First-principles data

gas-phase reaction SiMe2Cl2 + H2O → SiMeCl2(OH) + CH4 | transition-state theory on r²SCAN-D4//PBE0-D3(BJ) (remark: not checked against measurements; the barrier from the reactants' complex may be much higher) | log10 of the reaction frequency per molecule (s⁻¹) in 100 Pa of co-reactant at 200 °C -16.7 | log10 of the reaction frequency per molecule (s⁻¹) in 100 Pa of co-reactant at 300 °C -13.4 | log10 of the reaction frequency per molecule (s⁻¹) in 100 Pa of co-reactant at 400 °C -11.1
gas-phase reaction SiH2(NMe2)2 + NH3 → SiH2(NH2)(NMe2) + HNMe2 | transition-state theory on PBE0-D3(BJ) (remark: not checked against measurements; the barrier from the reactants' complex may be much higher) | log10 of the reaction frequency per molecule (s⁻¹) in 100 Pa of co-reactant at 200 °C -8.9 | log10 of the reaction frequency per molecule (s⁻¹) in 100 Pa of co-reactant at 300 °C -7.0 | log10 of the reaction frequency per molecule (s⁻¹) in 100 Pa of co-reactant at 400 °C -5.7